First-principles data

monoclinic P21/c HfO2 with 12.5% cation-site Tm doping and 3.12% of O sites vacant for charge compensation, zero external stress, random alloy modelled by one Hf28Tm4O62 SQS
functional: r2SCAN+rVV10
angle between the a and c axes of the monoclinic cell (β): 99.0 degrees
V/N_cation: 34.84 Å3

diamond cubic Si, complex formed by a lattice vacancy and substitutional C, charge -1, spin 1/2, about Cs symmetry, nucleus: Si with 4 Si at 2.36 Å, 3.8 Å from the atom with the most spin
functional: r2SCAN on HSE06 geometries
net unpaired spin inside the atomic Voronoi polyhedron: 0.036 electrons

polar α-In2Se3-type monolayer Ga2Se3 covered with a monolayer of PtSe2, 1×1 stacked on 1×1, lattice mismatch accommodated by straining the polar layer, polarized away from PtSe2 with its sixfold-coordinated side in contact
functional: HSE06 on r2SCAN+rVV10 geometries
remark: not checked against measurements
E_v(PtSe2) − E_v(polar layer): 0.448 eV
E_V − E_vac for PtSe2 (E_vac taken beneath the polar layer): -4.611 eV
CBM offset ΔE_CBM of PtSe2 referenced to the polar layer: 0.564 eV
PtSe2 conduction band edge position versus the vacuum level outside the polar layer's bottom surface: -2.668 eV

HCHO on an otherwise clean Rh(111) surface, adsorbed as the whole molecule, 1.01 per square nanometre
functional: vdW-DF2
remark: the same calculation in r2SCAN+rVV10 missed its lab check
E_slab+ads − E_slab − E_ads,free: -0.58 eV

reaction Ir(EtCp)* + H* → Ir* + EtCpH* on Ir(111), EtCpH: 1-ethylcyclopentadiene
functional: RPBE//rev-vdW-DF2
remark: the path may rise further; only an estimate, as no saddle converged
E_act vs. separately adsorbed reactants: 2.45 eV

an adlayer of atomic C on Al-terminated γ-TiAl(110), 1.37 nm² cell
functional: rev-vdW-DF2
remark: not checked against measurements; the surface itself rearranges
mean formation energy per adsorbate at 2.2 per nm², against CH4(g) and H2(g): 1.18 eV
mean formation energy per adsorbate at 11.0 per nm², against CH4(g) and H2(g): 1.32 eV
mean formation energy per adsorbate at 11.7 per nm², against CH4(g) and H2(g): 1.32 eV

bare (0001) face of cobalt, reaction MoCl5 → MoCl4* + Cl* at a full inhibitor layer of acetic acid (bound by AcOH → C2H3O2* + ½ H2; 6.8 per nm²), A = 1.47 nm², P = 10 Pa
functional: transition-state theory on rev-vdW-DF2//r2SCAN+rVV10
remark: not checked against measurements; a product has no bond to the surface, and might desorb; each molecule is taken to wait as the bound ion; from a constrained structure, not a true saddle; the inhibitors move aside, over an unknown barrier; with estimated vibrations
base-10 logarithm of the reverse rate coefficient in s⁻¹ at 400 °C: 5.2

surface obtained by adding 1.5 F atoms per nm² to bare Cu(111), recoil ejection of F from the surface, outermost surface F, 3-fold coordinated to Cu, kicked straight out along the normal, lateral cell area 0.66 nm², 0 K
functional: r2SCAN molecular dynamics
remark: not checked against measurements; may be off, as the trajectory didn't conserve energy well; the fragment may still share charge with the slab where its flight was stopped
estimated outward kinetic energy of the ejected F atom after a recoil of 4.365 eV: 0.12 eV